First-principles data

According to r2SCAN, Al impurity at the Σ5 (210)[001] symmetric tilt grain boundary in face-centered cubic Rh (substitutional at a Rh site 1.2 Å from the GB plane, one solute per 0.81 nm²) (remark: this method missed its lab check) has a ΔE_seg (bulk Rh substitutional reference, negative = exothermic segregation) of -0.28 eV.